{"formula": "In4Al2P3SbAs2", "sg": "R3", "xc": "PET-OMAD-S (machine-learned potential)", "G_Hill [GPa]": 27.35, "Young's modulus (Voigt–Reuss–Hill average) [GPa]": 71.18, "C11 [GPa]": 97.42, "C12 [GPa]": 45.08, "C13 [GPa]": 34.44, "C33 [GPa]": 115.0}
{"formula": "ordered Cd0.6Zn0.4Se0.2Te0.5S0.3", "sg": "Pm", "xc": "Stillinger-Weber (force field)", "G_Hill [GPa]": 27.28, "Young's modulus (Voigt–Reuss–Hill average) [GPa]": 71.00, "frequency of the highest optical mode at Γ in the computed cell [1/cm]": 407.3, "energy of mixing ΔE_mix (reference states: Cd3Zn2SeTe4 and Cd3Zn2SeS4, both in space group R3m) [meV per atom]": 28.91, "Hill-averaged Poisson ratio": 0.301, "longitudinal acoustic velocity (polycrystalline average) [km s⁻¹]": 4.165}
{"formula": "La2Sc4As2S", "sg": "Cm", "xc": "SevenNet-l3i5 (machine-learned potential)", "G_Hill [GPa]": 23.96, "Young's modulus (Voigt–Reuss–Hill average) [GPa]": 63.63, "frequency of the highest optical mode at Γ in the computed cell [1/cm]": 309.9, "energy of mixing ΔE_mix (reference states: Sc6As2S and La6As2S, both in space group C2/m) [meV per atom]": 64.11, "Hill-averaged Poisson ratio": 0.328, "longitudinal acoustic velocity (polycrystalline average) [km s⁻¹]": 4.375}
{"formula": "Mg2InAsN4", "sg": "Pmn21", "xc": "PET-OMat-S (machine-learned potential)", "G_Hill [GPa]": 71.47, "Young's modulus (Voigt–Reuss–Hill average) [GPa]": 180.3, "frequency of the highest optical mode at Γ in the computed cell [1/cm]": 737.1, "Hill-averaged Poisson ratio": 0.261, "longitudinal acoustic velocity (polycrystalline average) [km s⁻¹]": 6.909, "transverse elastic wave velocity in the polycrystal [km s⁻¹]": 3.928}
{"formula": "Ca4GeTe5", "sg": "I4", "xc": "PET-OMAD-S (machine-learned potential)", "G_Hill [GPa]": 25.08, "Young's modulus (Voigt–Reuss–Hill average) [GPa]": 61.48, "C11 [GPa]": 87.93, "C12 [GPa]": 17.98, "C13 [GPa]": 9.00, "C33 [GPa]": 88.69}
{"formula": "MgFe2", "sg": "P63/mmc", "xc": "PET-OMat-S (machine-learned potential)", "G_Hill [GPa]": 59.84, "Young's modulus (Voigt–Reuss–Hill average) [GPa]": 147.7, "C11 [GPa]": 177.7, "C12 [GPa]": 57.72, "C13 [GPa]": 44.75, "C33 [GPa]": 182.7}
{"formula": "Cu4Rh2Ti5Al", "sg": "I4mm", "xc": "MACE-MPA-0 (machine-learned potential)", "G_Hill [GPa]": 37.10, "Young's modulus (Voigt–Reuss–Hill average) [GPa]": 102.3, "frequency of the highest optical mode at Γ in the computed cell [1/cm]": 284.6, "Hill-averaged Poisson ratio": 0.379, "longitudinal acoustic velocity (polycrystalline average) [km s⁻¹]": 5.226, "transverse elastic wave velocity in the polycrystal [km s⁻¹]": 2.310}
{"formula": "CaIrPtSi2", "sg": "P4/nmm", "xc": "PET-OMAD-S (machine-learned potential)", "G_Hill [GPa]": 57.59, "Young's modulus (Voigt–Reuss–Hill average) [GPa]": 152.7, "C11 [GPa]": 219.2, "C12 [GPa]": 107.6, "C13 [GPa]": 111.9, "C33 [GPa]": 212.7}
{"formula": "Sr2La6LiMg3", "sg": "I4mm", "xc": "PET-OMat-S (machine-learned potential)", "G_Hill [GPa]": 13.43, "Young's modulus (Voigt–Reuss–Hill average) [GPa]": 33.72, "frequency of the highest optical mode at Γ in the computed cell [1/cm]": 257.4, "energy of mixing ΔE_mix (reference states: SrLa3Mg2 and SrLa3Li2, both in space group P4/mmm) [meV per atom]": -0.691, "Hill-averaged Poisson ratio": 0.255, "longitudinal acoustic velocity (polycrystalline average) [km s⁻¹]": 3.116}
{"formula": "ordered Ga0.5In0.5P0.75As0.25", "sg": "Cmm2", "xc": "PET-OMat-S+D3(BJ) (machine-learned potential)", "G_Hill [GPa]": 35.23, "Young's modulus (Voigt–Reuss–Hill average) [GPa]": 90.33, "Hill-averaged Poisson ratio": 0.282, "hardness (Vickers, empirical estimate) [GPa]": 5.319, "longitudinal acoustic velocity (polycrystalline average) [km s⁻¹]": 4.943, "transverse elastic wave velocity in the polycrystal [km s⁻¹]": 2.723}
{"formula": "Pd5O8", "sg": "F-43m", "xc": "PBEsol", "G_Hill [GPa]": 29.63, "Young's modulus (Voigt–Reuss–Hill average) [GPa]": 82.56, "C11 [GPa]": 151.8, "C12 [GPa]": 117.8, "C44 [GPa]": 42.92, "frequency of the highest optical mode at Γ in the computed cell [1/cm]": 564.0}
{"formula": "Au4Ag3Cd2", "sg": "C2/m", "xc": "SevenNet-l3i5 (machine-learned potential)", "G_Hill [GPa]": 11.24, "Young's modulus (Voigt–Reuss–Hill average) [GPa]": 32.52, "frequency of the highest optical mode at Γ in the computed cell [1/cm]": 137.2, "Hill-averaged Poisson ratio": 0.446, "longitudinal acoustic velocity (polycrystalline average) [km s⁻¹]": 2.957, "transverse elastic wave velocity in the polycrystal [km s⁻¹]": 0.923}